Simulation summary

At the r2SCAN level, a Sb atom occupying a Se lattice site (Sb_Se) (next to 2 Cd and 2 Zn) in orthorhombic CdZn3Se4 (space group Amm2) (1 in 16) shows a lattice constant a of 4.037 angstrom, a lattice parameter b of 8.277 angstrom, a c of 11.73 angstrom, an average nearest-neighbor distance at the 4-coordinate dopant site of 2.650 angstrom and a ΔV/V (per-atom volumes) of 1.217 %.
At the PBEsol level, Zr4N3O (space group Cmmm) shows an atomic volume of 11.8 A^3/atom.
According to r2SCAN, a (1 1 0)-oriented monoclinic Co2Pt2Ni7 surface (space group C2/m) (9.7 Å film) has a work function of 4.46 eV.
According to LDA, a neutral N-on-P antisite (next to 4 Al) in Ga3Al2N2P3 (space group I-4m2) (50-atom cell, from the pure elements) (remark: doubtful: it includes the strain energy of another functional's geometry) has a formation enthalpy of -1.52 eV.
At the PBEsol level, a N atom occupying an O lattice site (N_O) (2-fold site) in trigonal CsFeS2O8 (space group P-3) (12.5% N) (remark: not the ground state) shows a total spin moment ms of the cell of 4 Bohr magnetons and a highest spin moment of any atom of 2.840 Bohr magnetons.
According to BEEF-vdW, monoclinic YNi4InAl2 (space group C2/m) has a D(E) averaged from about 0.4 eV below to about 0.4 eV above EF of 0.638 states/eV per atom.
According to PBEsol, a (10-10)-oriented D019 Ti3Sn surface (15.2 Å film) has a D(E) averaged from about 0.2 eV below to about 0.2 eV above EF of 1.294 states/eV per atom.
According to r2SCAN, a vanadium atom occupying a Sn lattice site in L12 Ni3Sn (1 in 8) has a ΔE_sub of -0.27 eV.
According to HSE06, a (1 0 0)-oriented tetragonal BeCu2Br4 surface (space group I-42m) (8.4 Å film) has an electron affinity (EA) of 2.86 eV.
At the r2SCAN level, monoclinic Ag4Si2TeSe5 (space group Cm) shows an Ag2SiTe3–Ag2SiSe3 mixing energy (Imm2 endmembers as reference) of -9.707 meV/atom.
According to LDA, monoclinic W2S3Te (space group C2/m) has an orientationally averaged effective hole mass (harmonic average) of 0.839 m_0.
According to HSE06, tetragonal Ti2Co2Cu (space group P4/mbm) has a computed energy gap of 0.00 eV.
According to HSE03, a (1 0 0)-oriented orthorhombic CsRbPdS2 surface (space group Imm2) (11.0 Å film) has a computed energy gap of 0.88 eV.
According to r2SCAN, the (100) surface of Ir2Si (space group Pnma) (5.3 Å film) has a work function of 5.16 eV.
At the r2SCAN level, cubic MgTl2CoF6 (space group Fm-3m) shows a D(E) averaged from about 0.4 eV below to about 0.4 eV above EF of 0.421 states/eV per atom, a spin polarization near EF of -100 % and a highest spin moment of any atom of 2.708 Bohr magnetons.
According to PBEsol, Rb2CaCl2I2 (space group I4/mmm) (remark: without LO-TO splitting) has a highest phonon wavenumber at q = 0 (without LO–TO splitting) of 278 1/cm.
According to r2SCAN, a (1 0 0)-oriented monoclinic Co3Ag2Al surface (space group C2/m) (12.2 Å film) has a D(E) averaged from about 0.2 eV below to about 0.2 eV above EF of 0.573 states/eV per atom, a spin polarization near EF of -46.03 % and a highest spin moment of any atom of 1.933 Bohr magnetons.
According to r2SCAN, a S atom occupying a Te lattice site (S_Te) (site 1 of 4) in monoclinic MgCd4SeTe4 (space group Cm) (1 in 12) has a computed width of the largest electronic gap close to EF of 1.379 eV and a computed gap between the highest occupied and lowest unoccupied levels of 1.379 eV.
At the optB88-vdW level, a Sn atom occupying a Sb lattice site (Sn_Sb) in orthorhombic In3GaAs2Sb2 (space group Pmm2) (1 in 8) (remark: doubtful: it includes the strain energy of another functional's geometry) shows a ΔE_sub of 0.73 eV.
At the PET-OMat-S (machine-learned potential) level, a neutral vacant Co site (Va_Co) in tetragonal RhCo2Ni3Al6 (space group P4/mmm) (48-atom cell, from the pure elements) shows a formation enthalpy of 1.17 eV.
According to AM05, Nb2Pd (space group I4/mcm) (remark: doubtful: it includes the strain energy of another functional's geometry) has a heat of formation of -0.07 eV/atom.
At the PET-OMat-S (machine-learned potential) level, a neutral vacant Fe site (Va_Fe) in tetragonal TaFePt2 (space group I4/mmm) (36-atom cell, from the pure elements) shows a formation enthalpy of 1.00 eV.
At the PBEsol level, a neutral vacant Mo site (Va_Mo) in orthorhombic Ti3WMo2B4 (space group Amm2) (30-atom cell) shows a D(E) averaged from about 0.4 eV below to about 0.4 eV above EF of 0.466 states/eV per atom.
According to r2SCAN, a neutral vacant Mn site (Va_Mn) (site 2 of 2) in tetragonal manganomanganic oxide (space group I4_1/a) (28-atom cell, O-rich) (remark: doubtful) has a formation enthalpy of -1.37 eV.
At the mBEEF level, a neutral Pd interstitial in Hf2PdNi3Al2 (space group P3m1) (32-atom cell) shows a D(E) averaged from about 0.4 eV below to about 0.4 eV above EF of 0.536 states/eV per atom.
According to r²SCAN+D3(BJ)-ATM, an Ir atom occupying a Si lattice site (Ir_Si) (4-fold site) in hexagonal BaSi4O9 (space group P-6c2) (1 in 8) has a ΔE_sub of 9.06 eV.
At the HISS level, a (0 0 1)-oriented tetragonal YIr4Ge6 surface (space group I-42m) (8.9 Å film) (remark: doubtful: it includes the strain energy of another functional's geometry) shows a surface energy σ of 1.45 J/m2.
At the r²SCAN+D3(BJ) level, a free-standing 2D crystal of tetragonal MnRuSe2 (space group P-4m2) (1 layer) (remark: doubtful) shows a total magnetic moment per atom of 0.49 Bohr magnetons per atom.
At the r2SCAN level, monoclinic NaSr2LaS4 (space group P2/m) shows a lattice constant a of 7.230 angstrom, a lattice parameter b of 4.249 angstrom and a c of 7.272 angstrom.
According to WC, a neutral vacant Ga site (Va_Ga) (site 2 of 4) in tetragonal La2Au3Ga5 (space group P-4m2) (30-atom cell) has a D(E) averaged from about 0.4 eV below to about 0.4 eV above EF of 0.486 states/eV per atom.
According to PET-OMat-S (machine-learned potential), a Cs atom occupying a Rb lattice site (Cs_Rb) in orthorhombic RbKPtTe2 (space group Imm2) (1 in 8) has a ΔE_sub of 0.00 eV.
At the PBEsol level, a (0 1 0)-oriented monoclinic ScHfAu4 surface (space group C2/m) (8.8 Å film) shows a D(E) averaged from about 0.2 eV below to about 0.2 eV above EF of 0.549 states/eV per atom.